First-principles data

a 2D SnGeSeTe sheet with the SnS prototype structure, Ge and Te on the upper face and Sn and Se on the lower face (uniform polarization reversal at fixed lattice, s is the path length over all atoms) was studied in r²SCAN+rVV10 (remark: not checked against measurements), where its armchair component of the metal polar displacement at path length s = 0.09 Å equals 0.31 Å, its armchair component of the metal polar displacement at path length s = 0.18 Å equals 0.25 Å, its armchair component of the metal polar displacement at path length s = 0.29 Å equals 0.18 Å, its armchair component of the metal polar displacement at path length s = 0.36 Å equals 0.11 Å and its armchair component of the metal polar displacement at path length s = 0.48 Å equals 0.00 Å.